DFT results

V2Se3 (P-1)
functional: r²SCAN
remark: not the ground state
net moment: 0.80 μB per atom

Co4V2SiGe3 (Amm2)
functional: HISS
remark: doubtful: the cells may be in different spin or electronic states, so their differences needn't come from the stated change
net moment: 0.88 μB per atom

BaSrCo4O6 (C2/m)
functional: HSE06
net moment: 0.33 μB per atom

PdCo2Ge2 (P4/mbm), (100) surface, 13.6 Å film
functional: r²SCAN
remark: doubtful
net moment: 0.22 μB per atom

PuP (Fm-3m)
functional: HSE12s
net moment: 2.49 μB per atom
experiment: saturation moment per atom = 0.25 μB (NaCl type, approximate)

perovskite NaCoF3 (100), d_slab = 5.6 Å
functional: HSE06
remark: not the ground state
net moment: 0.60 μB per atom

TiMnSb (001) (Pnma), d_slab = 11.7 Å
functional: BLYP
remark: doubtful
net moment: 0.85 μB per atom

InMnVF6 (11-20) (P312), d_slab = 11.0 Å
functional: HISS
net moment: 0.78 μB per atom

MnFe2Ni (P4mm)
functional: HISS
net moment: 2.50 μB per atom

Ti5Co4Cu (110) (P4/mmm), d_slab = 4.1 Å
functional: PBEsol
net moment: 0.00 μB per atom

NiCO5 (P1)
functional: r²SCAN
remark: doubtful: the run may have ended in a false, metastable or unconverged electronic or spin state
net moment: 0.29 μB per atom

MnGe (10-10) (P6/mmm), d_slab = 15.9 Å
functional: PBEsol
net moment: 0.94 μB per atom

Y2CrMnO6 (P2_1/c)
functional: HSEsol
remark: not the ground state
net moment: 0.70 μB per atom

NbRu3Co2Al4 (110) (P4mm), d_slab = 4.2 Å
functional: HSE06
net moment: 0.24 μB per atom

Pd3Ni4 (11-20) (R3m), d_slab = 6.6 Å
functional: PBEsol
net moment: 0.57 μB per atom

Ti2MnTe6 (C2/m)
functional: TM
net moment: 0.36 μB per atom